formula	system	functional	remark	result
amorphous InGaZnO4 with 6.9 OH per nm²	band of the O-H stretch of OH bonded to two Zn (one mode per cell) at the reacting site after the step O-H* + O-SiH2(NHtBu)* → (O)2SiH2* + tBuNH2 (earlier: SiH2(NHtBu)2 binds at O-H and loses NHtBu as tBuNH2), 1.2 nm² cell	rev-vdW-DF2	one small patch, and a learned potential made the glass; the product may have lower forms	⟨d⟩ of the stretching bonds 0.975 Å
amorphous HfO2 with 6.7 OH per nm²	band of the O-H stretch of weakly hydrogen-bonded OH bonded to two Hf (the lower in wavenumber of 2 such; one mode per cell) at the reacting site before the step O-H* + O-HfCl3* → (O)2HfCl2* + HCl (earlier: HfCl4 binds at O-H and loses Cl as HCl), 1.2 nm² cell	r²SCAN+rVV10	one small patch, and a learned potential made the glass	⟨d⟩ of the stretching bonds 0.968 Å; axial component of the bond's Cartesian interatomic force constant 46.4 eV/Å²; H···Cl hydrogen-bond length 2.56 Å
OH-terminated amorphous SiO2 (4.1 OH nm⁻²)	band of the antisymmetric Mo-Cl stretch of Cl bonded to Mo (one mode per cell) at the reacting site after the step O-H* + (O)2MoCl3* → (O)3MoCl2* + HCl (earlier: MoCl5 binds at O-H and loses Cl as HCl, then the grafted group loses Cl as HCl to another O-H), simulation cell of 1.5 nm²	r²SCAN+rVV10	one small patch, and a learned potential made the glass; the product may have lower forms	⟨d⟩ of the stretching bonds 2.270 Å; axial component of the bond's Cartesian interatomic force constant 13.5 eV/Å²
bare Ru(0001)	band of the symmetric Ru-Si stretch of Si bonded to three Ru (one mode per cell) at the reacting site after the step SiH2* → SiH* + H* (earlier: SiH4 dissociates at its bond to H, then the fragment gives H to the face), 1.0 nm² cell	rev-vdW-DF2	one H had left the Si atom beforehand, which the equation doesn't show; the product may have lower forms	⟨d⟩ of the stretching bonds 2.362 Å
amorphous Si3N4 surface carrying 4.3 × 10¹⁴ NH2/cm² and 4.3 × 10¹⁴ NH/cm²	band of the Si-N stretch of NH2 bonded to Si (mixed with the motion of the slab's own bonds; 6 modes per cell), simulation cell of 1.2 nm²	PBEsol	one small patch, and a learned potential made the glass	⟨d⟩ of the stretching bonds 1.740 Å
Si(110) covered with hydrogen except at the reacting site	band of the P-H stretch of PH2 bonded to Ge (2 modes per cell) at the reacting site after the step PH3(g) → PH2* + H* (at two bonded surface atoms (bare Ge and bare Ge)), simulation cell of 1.3 nm²	r²SCAN+rVV10	the product may have lower forms	⟨d⟩ of the stretching bonds 1.419 Å; axial component of the bond's Cartesian interatomic force constant 20.0 eV/Å²
bare (110)-oriented Mo	band of the W-F stretch of F bonded to Mo and W (2 modes per cell) at the reacting site after the step WF6 → WF5* + F*, simulation cell of 1.1 nm²	PBEsol	the product may have lower forms	⟨d⟩ of the stretching bonds 1.981 Å
bare α-Al2O3(0001) slab	band of the Al-F stretch of F bonded to Al (one mode per cell) at the reacting site after the step MoF6 → MoF5* + F*, simulation cell of 1.4 nm²	HSE06-D3(BJ)	the product may have lower forms	⟨d⟩ of the stretching bonds 1.663 Å
bare (111)-oriented Ir	band of the symmetric Si-C stretch of CH3 bonded to Si (one mode per cell) at the reacting site after the step SiHMe3 → SiMe3* + H*, simulation cell of 1.0 nm²	rev-vdW-DF2	the product may have lower forms	⟨d⟩ of the stretching bonds 1.891 Å
clean Si0.75Ge0.25(001)-2×1	band of the antisymmetric P-H stretch of PH2 bonded to Si (one mode per cell) at the reacting site after the step PH3(g) → PH2* + H* (at the two atoms of one dimer (bare Si and bare Si)), simulation cell of 2.4 nm²	r²SCAN+rVV10	the product may have lower forms	⟨d⟩ of the stretching bonds 1.424 Å; axial component of the bond's Cartesian interatomic force constant 19.4 eV/Å²